Calculated properties

compound  case  functional  remark  Eth (thermochemical, 0 K) [eV]
the gas-phase dissociative ionization e⁻ + MeC≡CMe → CH3CC + CH3⁺ + 2 e⁻  parent molecule: 2-butyne  B2GP-PLYP-D3(BJ)//ωB97X-D3(BJ)  this method's mean absolute error is over its lab check's limit  15.21
gas-phase dissociative electron attachment e⁻ + Ge(NHMe)(NEtMe) → Ge(NHMe) + NEtMe⁻  -  PBE0-D3(BJ)//ωB97X-D3(BJ)  not checked against measurements  2.41
EI fragmentation pathway NCl + e⁻ → N⁺ + Cl + 2e⁻ (gas phase)  -  B2GP-PLYP-D3(BJ)//ωB97X-D3(BJ)  not checked against measurements  17.15
gas-phase dissociative ionization e⁻ + Ir(acac)(CO) → Ir(CO)⁺ + acac + 2 e⁻  acac: acetylacetonato  PBE0-D3(BJ)//ωB97X-D3(BJ)  not checked against measurements  12.15
gas-phase dissociative electron attachment e⁻ + Ge(OMe)2 → Ge(OMe)⁻ + OCH3  -  ωB97M-V//ωB97X-D3(BJ)  not checked against measurements  3.30
gas-phase dissociative electron attachment e⁻ + SeH(NHMe) → SeH⁻ + NHMe  -  B2GP-PLYP-D3(BJ)//ωB97X-D3(BJ)  not checked against measurements  0.09
gas-phase dissociative electron attachment e⁻ + SnHMe → SnMe + H⁻  -  ωB97M-V//ωB97X-D3(BJ)  not checked against measurements  1.83
the gas-phase dissociative ionization e⁻ + ZnH(OH) → Zn(OH)⁺ + H + 2 e⁻  -  r2SCAN-D4//ωB97X-D3(BJ)  not checked against measurements  12.26
the gas-phase dissociative electron attachment e⁻ + Al(NEtMe)3 → Al(NEtMe)2⁻ + NEtMe  -  PBE0-D3(BJ)//ωB97X-D3(BJ)  not checked against measurements  2.60
gas-phase ion-pair formation e⁻ + IrCp(CO)2 → IrCp(CO)⁻ + CO⁺ + e⁻  -  ωB97M-V//ωB97X-D3(BJ)  not checked against measurements  15.50
gas-phase electron-impact dissociative ionization e + GeCl2I2 → GeClI2⁺ + Cl + 2e  -  PBE0-D3(BJ)//ωB97X-D3(BJ)  not checked against measurements  11.39
the gas-phase dissociative ionization e⁻ + MoMeF3 → MoMeF2 + F⁺ + 2 e⁻  -  r2SCAN-D4//ωB97X-D3(BJ)  not checked against measurements  22.75
the gas-phase dissociative electron attachment e⁻ + Si(NCO) → Si + NCO⁻  -  B2GP-PLYP-D3(BJ)//ωB97X-D3(BJ)  not checked against measurements  1.17
the gas-phase dissociative ionization e⁻ + MoCl(OEt) → Mo(OEt) + Cl⁺ + 2 e⁻  -  ωB97M-V//ωB97X-D3(BJ)  not checked against measurements  17.35
the gas-phase dissociative electron attachment e⁻ + AlH2(iBu) → AlH(iBu) + H⁻  -  CCSD(T)//ωB97X-D3(BJ)  not checked against measurements  2.88
gas-phase ion-pair formation e⁻ + AsMe2(iPr) → AsMe2⁻ + iPr⁺ + e⁻  -  ωB97M-V//ωB97X-D3(BJ)  not checked against measurements  9.12
Cl⁻ formation from gaseous InCl2I by electron-induced ion-pair dissociation, leaving InClI⁺  -  PBE0-D3(BJ)//ωB97X-D3(BJ)  not checked against measurements  7.78
gas-phase dissociative electron attachment e⁻ + Si(NEtMe)(OMe)3 → Si(OMe)3 + NEtMe⁻  -  ωB97M-V//ωB97X-D3(BJ)  not checked against measurements  3.87
the gas-phase dissociative electron attachment e⁻ + AsH(OMe) → As(OMe)⁻ + H  -  r2SCAN-D4//ωB97X-D3(BJ)  not checked against measurements  1.98
gas-phase ion-pair formation e⁻ + Ni(EtCp) → Ni⁺ + EtCp⁻ + e⁻  -  B2GP-PLYP-D3(BJ)//ωB97X-D3(BJ)  not checked against measurements  8.70
the gas-phase ion-pair formation e⁻ + Nb(NH2)2 → Nb(NH2)⁺ + NH2⁻ + e⁻  -  r2SCAN-D4//ωB97X-D3(BJ)  not checked against measurements  10.03
the gas-phase dissociative ionization e⁻ + InCl2(NMe2) → InCl(NMe2)⁺ (as loosely held pieces) + Cl + 2 e⁻  -  PBE0-D3(BJ)//ωB97X-D3(BJ)  not checked against measurements  9.04
gas-phase dissociative electron attachment e⁻ + SeCl(SMe) → SeCl + SMe⁻  -  B2GP-PLYP-D3(BJ)//ωB97X-D3(BJ)  not checked against measurements  0.68
gas-phase dissociative electron attachment e⁻ + GaH2(OEt) → GaH2 + OEt⁻  -  CCSD(T)//ωB97X-D3(BJ)  not checked against measurements  2.48
gas-phase DEA pathway of ZrF4(NH3) with ZrF4⁻ as the ionic fragment and NH3 as the neutral fragment  -  B2GP-PLYP-D3(BJ)//ωB97X-D3(BJ)  not checked against measurements  0.44
gas-phase dissociative electron attachment e⁻ + SiMe3(tBu) → SiMe3 + tBu⁻  -  ωB97M-V//ωB97X-D3(BJ)  not checked against measurements  3.74
gas-phase dissociative ionization e⁻ + OSiMe3 → Si(O)Me2 + CH3⁺ + 2 e⁻  parent molecule: trimethylsiloxyl radical  CCSD(T)//ωB97X-D3(BJ)  not checked against measurements  10.82
the gas-phase dissociative electron attachment e⁻ + ZrCl4(PMe3) → ZrCl4⁻ + PMe3  -  B2GP-PLYP-D3(BJ)//ωB97X-D3(BJ)  not checked against measurements  -0.35
gas-phase ion-pair formation e⁻ + SiMe(NH2)3 → Si(NH2)3⁺ + CH3⁻ + e⁻  -  r2SCAN-D4//ωB97X-D3(BJ)  not checked against measurements  9.26
the gas-phase dissociative ionization e⁻ + CF3CH=CF2 → CF3CHCF + F⁺ + 2 e⁻  parent molecule: 1,1,3,3,3-pentafluoropropene  ωB97M-V//ωB97X-D3(BJ)  -  22.98
gas-phase dissociative ionization e⁻ + SnMe3(tBu) → SnMe2(tBu)⁺ + CH3 + 2 e⁻  -  B2GP-PLYP-D3(BJ)//ωB97X-D3(BJ)  not checked against measurements  9.05
the gas-phase dissociative ionization e⁻ + MoCp(OMe) → MoCp⁺ + OCH3 + 2 e⁻  -  PBE0-D3(BJ)//ωB97X-D3(BJ)  not checked against measurements  10.52